DFT results

With DFT-r2SCAN, we obtain for K₂Fe₂AlGaH₁₂ (space group C2) (ε_biax = +1.5% in the (001) plane) a ΔE vs. the undeformed cell of 1.123 meV/atom and a direction-averaged in-plane stress σip (positive for tension) of 1.333 GPa. Calculations on HfTiNi₂Si₂ (space group Amm2) (ε_biax = -1.5% in the (001) plane) with SevenNet-l3i5 (machine-learned potential) (remark: doubtful: it relaxed to a cell whose proportions differ from the given one's by over 8%) yield a ΔE vs. the undeformed cell of 3.873 meV/atom and a direction-averaged in-plane stress σip (positive for tension) of -2.908 GPa. With PET-OMAD-S (machine-learned potential), we obtain for Bi2WO6 (space group C2/m) (-1% biaxial strain in the (100) plane) a ΔE vs. the undeformed cell of 2.261 meV/atom and a direction-averaged in-plane stress σip (positive for tension) of -2.625 GPa. With PET-OMAD-S (machine-learned potential), we obtain for TiPtGe (space group P4/nmm) (+2.25% (001) biaxial strain, out-of-plane dimension fixed) a ΔE vs. the undeformed cell of 16.25 meV/atom and a direction-averaged in-plane stress σip (positive for tension) of 6.126 GPa. With r2SCAN-L, we obtain for PdIn2Br4Cl2 (space group I4/mmm) (-0.5% uniaxial strain along [001]) a ΔE vs. the undeformed cell of 0.134 meV/atom and a uniaxial stress σ (positive in tension) of -0.090 GPa. With DFT-r2SCAN, we obtain for pyrochlore Bi2Sn2O7 (space group Fd-3m) (-1% biaxial strain in the (110) plane) a ΔE vs. the undeformed cell of 2.778 meV/atom and a direction-averaged in-plane stress σip (positive for tension) of -3.048 GPa. With DFT-PBEsol, we obtain for NbCoCu4 (space group F-43m) (+3% biaxial strain in the (001) plane, other dimensions held) a ΔE vs. the undeformed cell of 28.37 meV/atom and a direction-averaged in-plane stress σip (positive for tension) of 11.57 GPa. With N12, we obtain for SC16 GaAs (space group Pa-3) (-3% uniaxial strain along [111]) a ΔE vs. the undeformed cell of 7.059 meV/atom and a uniaxial stress σ (positive in tension) of -3.485 GPa. Calculations on AuAgS₄ (space group P2/c) (ε_biax = +3% in the (001) plane) with PET-OMat-S (machine-learned potential) yield a ΔE vs. the undeformed cell of 6.030 meV/atom and a direction-averaged in-plane stress σip (positive for tension) of 1.434 GPa. With MACE-MPA-0 (machine-learned potential), we obtain for MgCd₄Zn₃S₈ (space group P3m1) (+1.6% uniaxial deformation along [0001]) a ΔE vs. the undeformed cell of 1.571 meV/atom and a uniaxial stress σ (positive in tension) of 1.350 GPa. Calculations on Cs₃Ag₂I (space group P4/mmm) (ε = +3% along [100], all other strain components zero) with DFT-PBEsol yield a ΔE vs. the undeformed cell of 1.959 meV/atom and a uniaxial stress σ (positive in tension) of 0.538 GPa. With DFT-PBEsol, we obtain for Na2CaHfTe4 (space group P2/m) (+2% biaxial strain in the (010) plane, other dimensions held) a ΔE vs. the undeformed cell of 5.040 meV/atom and a direction-averaged in-plane stress σip (positive for tension) of 1.298 GPa. With SevenNet-0 (machine-learned potential), we obtain for CdPb₄S₄Se (space group R3m) (ε = +2.25% along [112̄0], all other strain components zero) a ΔE vs. the undeformed cell of 2.645 meV/atom and a uniaxial stress σ (positive in tension) of 1.309 GPa. With SevenNet-l3i5+D3(BJ) (machine-learned potential), we obtain for GaB₄As₃PSb (space group P1) (ε_biax = -2% in the (100) plane) a ΔE vs. the undeformed cell of 8.588 meV/atom and a direction-averaged in-plane stress σip (positive for tension) of -4.641 GPa. Calculations on PbMn2Cl6 (space group P-31m) (+1% uniaxial strain along [0001]) with PET-OMat-S (machine-learned potential) yield a ΔE vs. the undeformed cell of 0.208 meV/atom and a uniaxial stress σ (positive in tension) of 0.254 GPa. With GFN1-xTB (tight binding), we obtain for Pb3SnSe2Te2 (space group P4/mmm) (+0.75% uniaxial strain along [110]) a ΔE vs. the undeformed cell of 1.460 meV/atom and a uniaxial stress σ (positive in tension) of 2.271 GPa. Calculations on Ce₂AgAuSi₂ (space group P3m1) (-4.5% uniaxial deformation along [11̄00]) with PET-OMat-S (machine-learned potential) (remark: doubtful) yield a ΔE vs. the undeformed cell of 16.60 meV/atom and a uniaxial stress σ (positive in tension) of -5.475 GPa. With r2SCAN+D3(BJ), we obtain for C5FeO5 (space group C2/c) (+2.4% biaxial strain in the (100) plane, other dimensions held) a ΔE vs. the undeformed cell of 1.125 meV/atom and a direction-averaged in-plane stress σip (positive for tension) of 0.446 GPa. Calculations on Ca2TeF2 (space group P-3m1) (-1% biaxial strain in the (11-20) plane) with r2SCAN+SOC yield a ΔE vs. the undeformed cell of 1.376 meV/atom and a direction-averaged in-plane stress σip (positive for tension) of -1.067 GPa. Calculations on 2H-germanium (under +3% shear between [0001] and [11̄00]) with AM05 yield a ΔE vs. the undeformed cell of 2.483 meV/atom and a τ of 1.121 GPa. With SevenNet-l3i5 (machine-learned potential), we obtain for Nb₂V₂PdIn (space group Cmm2) (-0.8% uniaxial deformation along [010]) (remark: doubtful: it relaxed to a cell whose proportions differ from the given one's by over 8%) a ΔE vs. the undeformed cell of 0.312 meV/atom and a uniaxial stress σ (positive in tension) of -0.756 GPa. With DFT-PBEsol, we obtain for Ta2CoIrGe2 (space group Pmc21) (-1.2% biaxial strain in the (100) plane) a ΔE vs. the undeformed cell of 4.761 meV/atom and a direction-averaged in-plane stress σip (positive for tension) of -4.324 GPa. Calculations on Cu₆TaVTe₈ (space group P4̄m2) (ε_biax = +3% in the (110) plane) with MACE-MPA-0 (machine-learned potential) yield a ΔE vs. the undeformed cell of 8.800 meV/atom and a direction-averaged in-plane stress σip (positive for tension) of 1.688 GPa. Calculations on ZnGaAsS (space group R3m) (ε_biax = +1.6% in the (0001) plane) with r2SCAN+D3(BJ)-ATM yield a ΔE vs. the undeformed cell of 5.568 meV/atom and a direction-averaged in-plane stress σip (positive for tension) of 2.576 GPa.